crystal; system; theory; remark; decadic logarithm of the uptake rate ratio r(W(110))/r(HfO₂) at 250 °C
pristine W(110) compared to a-HfO₂ with a surface OH density of 6.7 per nm²; "initial uptake of MoO2Cl2 after the inhibitor acetylacetone (enol) (100 Pa; a full layer wherever it stays), precursor gas at 10 Pa"; transition-state theory on optB88-vdW//r2SCAN+rVV10 (no better than guessing on published processes); "r2SCAN+rVV10 missed its lab check on sticking probabilities; first steps on ideal surfaces, not a film's selectivity; one patch of a glass that a learned potential made; this approach missed its lab check on selectivity; uptake on HfO2 is rough; uptake on W(110) is rough"; 3.1